Calculated properties

* 4H-carborundum [#186], titanium on the silicon site, 4H structure, k site of the Si sublattice, charge-neutral defect: r2SCAN + T-matrix (remark: not checked against measurements) resonant phonon-scattering frequency 6.1 THz
* cubic diamond (carbon), oxygen at a substitutional site, q = -1, 1 unpaired spin: HSE06 (partly with r2SCAN force constants) + T-matrix (remark: not checked against measurements; leaves out scattering by the defect's spin or reorientation; rough, as its spin state depends on the k-points) resonant phonon-scattering frequency 9.7 THz